lithium niobate-type magnesium titanate, Sr-for-Ti substitution (Sr_Ti), on 1 of 8 sublattice sites by rMS-RPBEl (remark: doubtful: it includes the strain energy of another functional's geometry) => ΔE_sub 6.82 eV
CsCl-type ScCo by DFT (r2SCAN) => net spin moment 0.10 Bohr magnetons per atom
Ti3Co2Ga3 (P-62m) by TASK => near-Fermi-level density of states (DOS, window half-width ≈ 0.2 eV) 0.432 states/eV per atom
In3Te (Pnma), (110) surface, 8.8 Å film by OFR2 => work function Φ 3.77 eV
Nb8CuRh7 (C2/m, No. 12), far configuration by DFT (r2SCAN) => near-Fermi-level density of states (DOS, window half-width ≈ 0.4 eV) 0.816 states/eV per atom, pair association energy (negative favors association) 0.022 eV
SnPt2SSe5 (P3m1, No. 156), neutral Se monovacancy (V_Se) (site 3 of 5), 36-atom supercell, elemental reference states by HSE06+D3(BJ) (remark: doubtful: it includes the strain energy of another functional's geometry) => energy of formation 1.86 eV
TiSi7C8 (Cm, No. 8), neutral Si monovacancy (V_Si) (site 2 of 7), 32-atom supercell, elemental reference states by hybrid DFT (HSE06) (remark: doubtful: it includes the strain energy of another functional's geometry) => energy of formation 5.95 eV
La2PdNiSb2 (P-6m2, No. 187), (11-20)-oriented surface, film thickness 6.7 Å by DFT-PBEsol => surface energy per unit area 1.22 J/m^2
TaCo4Ag (F-43m, No. 216), neutral Co monovacancy (V_Co), cell size N_atoms = 24 by PBEsol+DMFT => largest long-lived d-shell local moment in the paramagnetic state 0.483 μ_B, highest instantaneous on-site magnetic moment of the d electrons 1.512 μ_B
TiTa6W5 (Immm, No. 71), neutral Ti-on-W antisite (Ti_W) (site 1 of 3), cell size N_atoms = 24 by r²SCAN+SOC => near-Fermi-level density of states (DOS, window half-width ≈ 0.4 eV) 0.930 states/eV per atom
Al2InGa3PAs5 (R3) by DFT (r2SCAN) => strong-absorption onset (α = 10 μm⁻¹) 2.460 eV, optical reflectance for 589 nm light 33.23 %, optical constant n at 589 nm 3.713, 589 nm extinction coefficient 0.179, optical constant n at 193 nm 1.338, 193 nm extinction coefficient 2.722
Ti2Al5 (P-1) by hybrid DFT (HSE06) => near-Fermi-level density of states (DOS, window half-width ≈ 0.4 eV) 0.413 states/eV per atom